DFT results

compound  symmetry  case  method  remark  result
(110) Fr₂NaAsBr₆ surface  Fm3̄m, #225  slab thickness = 7.8 Å  HSE  -  ionisation energy 6.71 eV
Cu₂Al₂S₃Se  C2, #5  manganese on the copper site (Mn_Cu), 1-in-8 replacement  GGA-PBEsol  doubtful: the moment doesn't fit the electron count, so bands are partly filled on this k-mesh  net spin magnetization integrated over the cell 4.111 μ_B; largest atomic spin magnetic moment 3.513 μ_B
titanium indium antimonide (Ti₅In₂Sb)  I4/mmm, #139  -  PET-OMAD-S (machine-learned potential)  -  atomic volume 17.8 Å³/atom
tantalum tungsten molybdenum nitride (Ta₂WMoN₄)  P3m1, #156  neutral tungsten-on-tantalum antisite (W_Ta) (site 2 of 2), supercell of 32 atoms  DFT-LDA  doubtful: the cells may differ in a second way, such as a distortion that only some of them made, so their differences needn't come from the stated change  N(E) within ~0.4 eV of EF 0.297 states/eV per atom
rubidium potassium gold arsenide (RbKAuAs)  Ama2, #40  -  HSE  -  theoretical energy gap 1.59 eV
Ta-Co compound Ta₂Co  I4/mcm, #140  molybdenum on the cobalt site (Mo_Co), 1-in-8 replacement  GGA-PBEsol  -  N(E) within ~0.4 eV of EF 0.991 states/eV per atom
TaWMo3N5  P3m1  Hf substituting for W, 1 in 4  OFR2  -  N(E) within ~0.4 eV of EF 0.454 states/eV per atom
Ga₄Al₂PAs₅  R3, #146  neutral aluminum vacancy (V_Al) (site 2 of 2), supercell of 48 atoms  HISS  doubtful  net spin magnetization integrated over the cell 3 μ_B
Fe-Ni compound FeNi₆  Immm, #71  -  EAM (force field)  -  bulk modulus B 169 GPa
Ba3Sr  P-6m2  (11-20) surface, 6.4 Å film  r²SCAN  -  work function Φ 2.36 eV
Sn₂Ge₂S₃Se₅  Pm, #6  two-dimensional structure, 1L  HSE06+D3  -  nearest-neighbor distance averaged over all atoms 2.498 angstrom; separation of the outermost nuclei along the surface normal 3.071 angstrom; lattice parameter along the a axis 6.297 angstrom; b lattice parameter 7.272 angstrom
(110) Mg₂Y₃Au₂AgIn surface  Amm2, #38  slab thickness = 5.8 Å  optPBE-vdW  -  work function Φ 3.49 eV
francium manganese bromide (FrMnBr₃)  P6₃/mmc, #194  -  LDA+U  not the ground state  arithmetic mean of the Voigt and Reuss shear moduli 8.79 GPa; VRH Young's modulus 23.06 GPa; second-order elastic constant C11 37.10 GPa; second-order elastic constant C12 13.95 GPa; second-order elastic constant C13 8.81 GPa; second-order elastic constant C33 47.10 GPa
titanium carbide (Ti₆C₅)  C2/m, #12  (110) surface, slab thickness = 13.1 Å  HSE  doubtful: it includes the strain energy of another functional's geometry  surface formation energy 3.02 J/m²
Li₂RaSiS₄  I4̄2m, #121  -  PET-MAD-S 1.6 (machine-learned potential)  -  arithmetic mean of the Voigt and Reuss shear moduli 15.72 GPa; VRH Young's modulus 42.18 GPa; second-order elastic constant C11 66.68 GPa; second-order elastic constant C12 35.80 GPa; second-order elastic constant C13 33.21 GPa; second-order elastic constant C33 63.06 GPa
Zr7CN6  C2/m  neutral N vacancy (site 2 of 3), 42-atom cell  r²SCAN  -  average outward relaxation of the first-neighbor shell around the defect 0.071 angstrom; largest atomic shift in the host crystal 0.087 angstrom